DFT results

GLLB-SC run on Cs2LiVS4 [Fddd], +1.2% uniaxial strain along [010] finished: average electron effective mass = 1.85 m₀
r2SCAN+D4 run on monoclinic Hg11Ga4P4Cl16 [C2/m, #12], +1% [001] uniaxial strain finished: average electron effective mass = 0.63 m₀